Simulation summary

At the MEAM (force field) level, Ni$_6$Fe$_5$Mn [No. 65] shows a lowest optical-branch frequency at the BZ center (negative for an imaginary mode) of 103.9 cm^-1. At the DFT-r2SCAN level, MgZrPd [P-62m] shows a lowest optical-branch frequency at the BZ center (negative for an imaginary mode) of 89.23 cm^-1. At the DFT-PBEsol level, Ru2CoAl4 [R-3m] shows a lowest optical-branch frequency at the BZ center (negative for an imaginary mode) of 105.3 cm^-1. At the PET-OMat-S (machine-learned potential) level, CuAg$_3$Co$_3$Ir [No. 115] shows a lowest optical-branch frequency at the BZ center (negative for an imaginary mode) of 75.20 cm^-1.